DFT results

At the r²SCAN+rVV10 level, the reaction Si-C + CH3OH → Si-OCH3 + H-C of one molecule with one Si-C bond in hydrogenated amorphous silicon carbon nitride (SiCN:H) with 39 at.% H (model composition Si₃₆N₂₂C₂₈H₅₄) (pre-reaction complex at one 1.96 Å Si–C bond chosen for a low-energy transition state, attacked Si bonded to 1 N and 3 C, leaving C bonded to 1 H and 3 Si at 102°, 111° and 121° to that bond) (remark: the glass is a bond-switching model) shows a Si···C separation of the attacked centre and the leaving atom of 1.96 Å, a Si(attacked)–O(molecule) distance of 3.39 Å, an O(molecule)–H(transferred) distance of 0.97 Å and a r(leaving C···transferred H) of 3.83 Å.